Task: estimate the LDA result for Ag4Sn (#87).
Answer: average DOS within approximately ±0.4 eV of the Fermi level 0.308 states/eV per atom